- orthorhombic KAg2TaSe4 in Ama2: r2SCAN+rVV10 splitting of the top two valence bands 0.07 eV
- CsSrLaBr6 in P-31c: r2SCAN+rVV10 splitting of the top two valence bands 0.00 eV
- monoclinic PbTe5O11 in C2/c: DFT-r2SCAN splitting of the top two valence bands 0.00 eV
- orthorhombic K3Ga3As4 in Pnna: r2SCAN+rVV10 splitting of the top two valence bands 0.00 eV
- hexagonal Ca6GaN5 in P6_3/mcm: DFT-r2SCAN splitting of the top two valence bands 0.00 eV
- orthorhombic K2Zr2O5 in Pnna: DFT-r2SCAN splitting of the top two valence bands 0.00 eV
- CrO3 in Ama2: r2SCAN+rVV10 splitting of the top two valence bands 0.06 eV
- orthorhombic LiAuS in Fddd: DFT-r2SCAN splitting of the top two valence bands 0.00 eV
- tetragonal LaAgF4 in P4/mmm: DFT-r2SCAN splitting of the top two valence bands 0.00 eV
- rhombohedral BaCa6O(AsO4)4 in R-3m: DFT-r2SCAN splitting of the top two valence bands 0.00 eV
- monoclinic KAgBaCl4 in P2_1/m: r2SCAN+rVV10 splitting of the top two valence bands 0.00 eV
- triclinic Li2CaCeCl8 in P-1: r2SCAN+rVV10 splitting of the top two valence bands 0.08 eV
- CaBi2HfO6 in R3: DFT-r2SCAN splitting of the top two valence bands 0.02 eV
- orthorhombic PtIn10S10 in Pbam: r2SCAN+rVV10 splitting of the top two valence bands 0.00 eV
- triclinic C18H21O6P in P1: r2SCAN+rVV10 splitting of the top two valence bands 0.69 eV
- monoclinic BiVO4 in C2: DFT-r2SCAN splitting of the top two valence bands 0.34 eV
- rock-salt RbBr in Fm-3m: r2SCAN+rVV10 splitting of the top two valence bands 0.00 eV
- monoclinic BaTe2 in C2/c: r2SCAN+rVV10 splitting of the top two valence bands 0.15 eV
- trigonal KTaTeO6 in P-31c: DFT-r2SCAN splitting of the top two valence bands 0.00 eV
- monoclinic C10H4O2S2 in P2_1/c: r2SCAN+rVV10 splitting of the top two valence bands 0.00 eV
- hexagonal CsCdBr3: r2SCAN+rVV10 splitting of the top two valence bands 0.00 eV
- orthorhombic AuScOSe in P222_1: DFT-r2SCAN splitting of the top two valence bands 0.00 eV
- tetragonal SrGa2Te4 in I4/m: r2SCAN+rVV10 splitting of the top two valence bands 0.15 eV
- CdZn2Se3 in Cc: r2SCAN+rVV10 splitting of the top two valence bands 0.00 eV